Computed values

| compound | case | theory | remark | result |
|---|---|---|---|---|
| H₃PO₄-induced splitting of Sn(OH)₃-OSn(OH)₃ (SnO₂ model cluster) at its Sn–O bond under aqueous conditions | 1 M etchant, 2 more waters treated explicitly, bond from the metal to the incoming group forms first | r2SCAN-D4/SMD//B3LYP-D4 | this method missed its lab check; no saddle was found, so a constrained structure stands in for it; includes the metal's uptake of water; the metal may hold too few waters; forms with a further bridge, which can be much lower, were left out | Gibbs energy of the second transition state relative to the separated reactants (Sn-O forms, 25 °C) -108.6 kJ/mol; Gibbs energy of the third transition state relative to the separated reactants (Sn-O breaks, 25 °C) -75.2 kJ/mol |
| water attack on cluster-modeled SiGe (SiH₂(GeH₃)-GeH₃) with Si-Ge bond rupture in aqueous solution | 2 additional explicit water molecules, pure water, direct pathway without an adduct | ωB97M-V/C-PCM//B3LYP-D4 | this method missed its lab check; in ωB97M-V/SMD it lies below a neighboring minimum, so is no barrier from that side | Gibbs energy of the second transition state relative to the separated reactants (2 H transfers, 25 °C) 104.7 kJ/mol |
| aqueous cleavage of the Hf-N bond of Hf(NH2)3-NHHf(NH2)3 (a cluster model of a nitrogen-rich nitride of Hf) by H2O2 (keeping its O-O bond) | 1 M etchant, 3 more waters treated explicitly, bond from the metal to the incoming group forms first | r2SCAN-D4/SMD//B3LYP-D4 | this method missed its lab check; includes the metal's uptake of water; the metal may hold too few waters; forms with a further bridge, which can be much lower, were left out | Gibbs energy of the second transition state relative to the separated reactants (H transfer, 25 °C) -434.8 kJ/mol |
| aqueous cleavage of the Si-O bond of Si(OH)-O at a corner of the cube Si8O12, whose other corners bear H (a cluster model of SiO2) by acid hydrolysis with H3O⁺ | 3 extra explicit H2O, [etchant] = 1 M, associative pathway | r2SCAN-D4/SMD//B3LYP-D4 | this method missed its lab check; in ωB97M-V/SMD it lies below a neighboring minimum, so is no barrier from that side; probably too high, as the hydronium must stay beside the bond | Gibbs energy of the second transition state relative to the separated reactants (2 H transfers, 25 °C) 92.2 kJ/mol |
| aqueous reaction Si(NHSiH₃)₂(NH₂)-NHSiH₃ + HF₂⁻ (Si–N scission, SiN_x cluster model) | 3 extra explicit H2O, [etchant] = 1 M, associative pathway | LC-ωPBE-D3(BJ)/SMD//B3LYP-D4 | this method missed its lab check; in ωB97M-V/SMD it lies below a neighboring minimum, so is no barrier from that side | Gibbs energy of the second transition state relative to the separated reactants (2 H transfers, 25 °C) 44.4 kJ/mol |
| aqueous Si-O scission with the H₃PO₄/H₃O⁺ pair as the etchant (Si(OH)₂F-OSiH₃ cluster for SiO₂) | 3 extra explicit H2O, [preassociated etchant] = 1 M, associative mechanism | ωB97M-V/C-PCM//B3LYP-D4 | this method missed its lab check; in ωB97M-V/SMD it lies below a neighboring minimum, so is no barrier from that side | Gibbs energy of the second transition state relative to the separated reactants (2 H transfers, 25 °C) 76.7 kJ/mol; Gibbs energy of the third transition state relative to the separated reactants (Si-O breaks, 25 °C) 74.0 kJ/mol |
| HF/HCl-induced Si–O scission in Si(OSiH₃)(OH)F-OSiH₃ (a cluster mimicking SiO₂) in aqueous medium | 3 extra explicit H2O, [preassociated etchant] = 1 M, associative mechanism | PBE0-D3(BJ)/SMD//B3LYP-D4 | this method missed its lab check; in ωB97M-V/SMD it lies below a neighboring minimum, so is no barrier from that side | Gibbs energy of the second transition state relative to the separated reactants (H transfer, 25 °C) 41.6 kJ/mol |
| hydrated F⁻ and NH₄⁺ cleaving the Ge-Ge bond of GeH(GeH₃)(OH)-GeH₃, a cluster model of Ge | adduct-free direct pathway, 1 M etchant as a preformed complex, 3 added explicit waters | ωB97M-V/SMD//B3LYP-D4 | this method missed its lab check; no saddle was found, so a constrained structure stands in for it | Gibbs energy of the second transition state relative to the separated reactants (Ge-O forms, 25 °C) 115.7 kJ/mol |
| the aqueous cleavage of the As-O bond of As(OH)2-OAs(OH)2 (a cluster model of the native oxide of a III-V compound of As) by OH⁻ | 3 further explicit waters, etchant at 1 mol/L, associative path | ωB97M-V/C-PCM//B3LYP-D4 | this method missed its lab check; no saddle was found, so a constrained structure stands in for it; in ωB97M-V/SMD it lies below a neighboring minimum, so is no barrier from that side | Gibbs energy of the second transition state relative to the separated reactants (As-O breaks, 25 °C) 2.4 kJ/mol |
| the aqueous cleavage of the Si-O bond of SiF3-OSi(OH)3 (a cluster model of SiO2) by water | 6 further explicit waters, in pure water, associative path | r2SCAN-D4/SMD//B3LYP-D4 | this method missed its lab check; in ωB97M-V/SMD it lies below a neighboring minimum, so is no barrier from that side | Gibbs energy of the second transition state relative to the separated reactants (H transfer, 25 °C) -21.9 kJ/mol |
| B-O bond cleavage in the borosilicate glass cluster model BF₂-OSi(OH)₃ by two HF molecules in aqueous solution | 3 extra explicit H2O, [preassociated etchant] = 1 M, associative mechanism | ωB97M-V/SMD//B3LYP-D4 | this method missed its lab check; in ωB97M-V/SMD it lies below a neighboring minimum, so is no barrier from that side | Gibbs energy of the second transition state relative to the separated reactants (2 H transfers, 25 °C) -27.8 kJ/mol |
| the aqueous cleavage of the Si-F bond of Si(SiH3)3-F (a cluster model of silicon after a halogen's etch) by water | 2 further explicit waters, in pure water, associative path | LC-ωPBE-D3(BJ)/SMD//B3LYP-D4 | this method missed its lab check; in ωB97M-V/SMD it lies below a neighboring minimum, so is no barrier from that side | Gibbs energy of the second transition state relative to the separated reactants (H transfer, 25 °C) 77.5 kJ/mol |
| aqueous oxalic acid attack breaking the Ge-O bond of Ge(OH)₃-OGe(OH)₃ (GeO₂ cluster model) | 3 extra explicit H2O, [etchant] = 1 M, associative pathway | LC-ωPBE-D3(BJ)/SMD//B3LYP-D4 | this method missed its lab check; in ωB97M-V/SMD it lies below a neighboring minimum, so is no barrier from that side | Gibbs energy of the second transition state relative to the separated reactants (H transfer, 25 °C) 32.5 kJ/mol |
| aqueous-phase scission of the silicon–germanium bond in Si(SiH₃)₂(OH)-GeH₃ (a molecular model for SiGe) by the OH⁻ ion | 3 extra explicit H2O, [etchant] = 1 M, associative pathway | LC-ωPBE-D3(BJ)/SMD//B3LYP-D4 | this method missed its lab check; no saddle was found, so a constrained structure stands in for it | Gibbs energy of the second transition state relative to the separated reactants (Si-Ge breaks, 25 °C) 20.7 kJ/mol |
| breaking of the Si–Cl bond in SiH₃-Cl by aqueous HF₂⁻ | 3 extra explicit H2O, [etchant] = 1 M, associative pathway | PBE0-D3(BJ)/SMD//B3LYP-D4 | this method missed its lab check; no saddle was found, so a constrained structure stands in for it | Gibbs energy of the second transition state relative to the separated reactants (Si-Cl breaks, 25 °C) -15.0 kJ/mol |
| the aqueous cleavage of the Ge-O bond of Ge(GeH3)(OH)2-OGeH3 (a cluster model of germanium's native oxide) by water | 3 further explicit waters, in pure water, associative path | r2SCAN-D4/SMD//B3LYP-D4 | this method missed its lab check; in ωB97M-V/SMD it lies below a neighboring minimum, so is no barrier from that side | Gibbs energy of the second transition state relative to the separated reactants (Ge-O breaks, 25 °C) 37.1 kJ/mol |